Computed values

* a-InGaZnO4, In atom (with a share of the trapped electrons; neighbours O at 2.06, 2.22, 2.23, 2.29 and 2.53 Å; nearest metal In at 2.82 Å; 2.01 Å from the defect) at an O vacancy (charge 0; the missing O was bonded to 3 In and 1 Ga; nearest metals In at 1.9 Å, In at 2.0 Å, In at 2.5 Å, Ga at 2.5 Å and Ga at 2.9 Å): r2SCAN ΔSCF (remark: not checked against measurements; a learned potential made the glass) core-electron binding energy shift ΔCEBE of In 3d from the In mean in the defect-free film -0.07 eV